| Crystal | Space group | Case | Theory | Remark | Result | lab value |
|---|---|---|---|---|---|---|
| Ga8Te4SeS3 | Pm | neutral gallium self-interstitial, relative to the pure elements, supercell of 32 atoms | HSE06+D3(BJ) | doubtful: it includes the strain energy of another functional's geometry | E_f 1.59 eV | - |
| Cd2Zn4S5Se | Cm | neutral selenium self-interstitial, supercell size: 36 atoms | DFT (LDA) | - | calculated largest eigenvalue gap in the neighborhood of the Fermi level 0.814 eV; calculated energy separation between the highest filled and lowest empty states 0.814 eV | - |
| L12 TaRh3 | Pm-3m | Li substituting for Rh, 1 in 24 | PET-OMAD-S (machine-learned potential) | - | substitution energy E_sub 1.13 eV | - |
| Ta2WAu | Ama2 | - | hybrid DFT (HSE06) | doubtful: it includes the strain energy of another functional's geometry | heat of formation 0.11 eV per atom | - |
| MgCd2Hg2Se5 | I-4m2 | (100) facet, 4.3-Å-thick slab | mTASK | - | E_vac − E_CBM 3.33 eV | - |
| ScTiN | Pnma | - | MS-PBEl | - | DOS within ~0.4 eV of E_F 0.722 states/eV per atom | - |
| SrSnO3 | C2221 | neutral O interstitial, 40-atom cell | SCAN+rVV10 | - | calculated largest eigenvalue gap in the neighborhood of the Fermi level 2.295 eV; calculated energy separation between the highest filled and lowest empty states 2.295 eV | undoped SrSnO3 (orthorhombic perovskite, Pnma): band gap = 4.27 eV (indirect) |
| Ga7Al3 | P-1 | - | DFT (r2SCAN) | doubtful | DOS within ~0.4 eV of E_F 0.331 states/eV per atom | - |